Simulation summary

Q: What does r²SCAN give for AgSrBa$_3$ (space group Pm$\bar{3}$m)?
A: The energy of formation is -0.07 eV per atom.

Q: What does SevenNet-0 (machine-learned potential) give for Sb2SSeTe (space group C2/m, monoclinic) (remark: doubtful: it includes the strain energy of another functional's geometry)?
A: The energy of formation is -0.22 eV per atom.

Task: estimate the r²SCAN result for Co2NiAg (space group P4mm) (remark: doubtful: it includes the strain energy of another functional's geometry).
Answer: energy of formation 0.20 eV per atom

Q: What does SOGGA give for U$_4$SbPN$_4$ (space group Cmmm)?
A: The energy of formation is -1.19 eV per atom.

Q: What does DFT-LDA give for Zn$_4$Ag$_8$La (space group I4/mmm) (remark: doubtful: it includes the strain energy of another functional's geometry)?
A: The energy of formation is -0.14 eV per atom.

Task: estimate the r²SCAN result for GaIn$_3$Zn$_4$Ag$_4$ (space group P3m1).
Answer: energy of formation 0.07 eV per atom

Task: estimate the r²SCAN+D3(BJ)-ATM result for KO (potassium peroxide) (space group Cmce).
Answer: energy of formation -1.23 eV per atom
Experiment gives it a formation enthalpy of -494.1 kJ/mol for K2O2 (298.15 K).

Q: What does HSE give for BiLaBa (space group I4/mmm) (remark: doubtful: it includes the strain energy of another functional's geometry)?
A: The energy of formation is -0.92 eV per atom.

Q: What does r²SCAN+rVV10 give for Ga$_3$In$_3$SSe$_5$ (space group Cm)?
A: The energy of formation is -0.66 eV per atom.

Task: estimate the GGA-PBEsol result for Zn$_5$Pd (space group Amm2).
Answer: energy of formation -0.21 eV per atom

Task: estimate the r²SCAN result for Ga$_2$NP (space group Pmc2$_1$).
Answer: energy of formation -0.40 eV per atom

Q: What does WC give for InCdRbI$_4$Br$_2$ (space group C2) (remark: doubtful: it includes the strain energy of another functional's geometry)?
A: The energy of formation is -1.00 eV per atom.

Q: What does r²SCAN+D3(BJ) give for a sheet of LuH2Br (space group R-3m) (1 layer)?
A: The energy of formation is -1.26 eV per atom.

Q: What does DFT-LDA give for SnSe$_3$ (space group P2$_1$/m) (remark: doubtful: it includes the strain energy of another functional's geometry)?
A: The energy of formation is -0.15 eV per atom.

Task: estimate the r²SCAN result for GaSc$_2$F$_9$ (space group P$\bar{3}$m1).
Answer: energy of formation -3.81 eV per atom

Q: What does r²SCAN+rVV10 give for SiSn (space group I2$_1$3) (remark: doubtful: it includes the strain energy of another functional's geometry)?
A: The energy of formation is 0.36 eV per atom.

Q: What does mBEEF give for GaAs (gallium arsenide) (space group P4$_2$/mnm) (remark: doubtful: it includes the strain energy of another functional's geometry)?
A: The energy of formation is -0.35 eV per atom.
In experiments on GaAs (zincblende, F-43m), the formation enthalpy is -74.1 kJ/mol (298.15 K).

Task: estimate the r²SCAN+D3(BJ)-ATM result for AgW (space group Cmme) (remark: doubtful: it includes the strain energy of another functional's geometry).
Answer: energy of formation 0.37 eV per atom

Q: What does MS2 give for Hg$_2$MgCdS$_3$Se (space group Pm)?
A: The energy of formation is -0.58 eV per atom.

Q: What does TM give for RuCo8 (space group I4/mmm) (remark: doubtful: it includes the strain energy of another functional's geometry)?
A: The energy of formation is 0.09 eV per atom.

Task: estimate the LAK result for LiNbO3-type ZnSnO3 (space group R3c) (remark: doubtful: it includes the strain energy of another functional's geometry).
Answer: energy of formation -1.87 eV per atom

Q: What does MACE-MPA-0 (machine-learned potential) give for Sc3Hf3MnTeSe (space group P-6)?
A: The energy of formation is -0.63 eV per atom.

Q: What does r²SCAN give for CuCo$_5$ (space group P$\bar{6}$m2)?
A: The energy of formation is 0.04 eV per atom.

Task: estimate the r²SCAN result for GaTa$_4$B (space group P4/mcc).
Answer: energy of formation -0.49 eV per atom

Q: What does r²SCAN give for Al$_7$P$_4$Sb$_3$ (space group R3)?
A: The energy of formation is -0.49 eV per atom.

Q: What does AM05 give for Al$_5$Sb$_3$Se$_3$ (space group Pmm2) (remark: doubtful: it includes the strain energy of another functional's geometry)?
A: The energy of formation is -0.36 eV per atom.

Q: What does rVV10 give for a 2D sheet of TaZrTiSe$_6$ (space group R3) (number of layers: 1)?
A: The energy of formation is -0.92 eV per atom.

Q: What does PET-OMat-S (machine-learned potential) give for Au$_4$GeSb$_3$ (space group Pm$\bar{3}$m)?
A: The energy of formation is 0.00 eV per atom.

Q: What does GGA-PBEsol give for AuAg$_5$La$_2$Ca (space group Amm2)?
A: The energy of formation is -0.34 eV per atom.

Task: estimate the GGA-PBEsol result for Pb$_6$AgZnLa$_{10}$ (space group P$\bar{3}$1m).
Answer: energy of formation -0.54 eV per atom

Task: estimate the HSE result for Ag2GaAl4 (space group R-3m) (remark: doubtful: it includes the strain energy of another functional's geometry).
Answer: energy of formation -0.02 eV per atom

Q: What does rVV10 give for ZnPbTe$_2$ (space group R3m)?
A: The energy of formation is -0.23 eV per atom.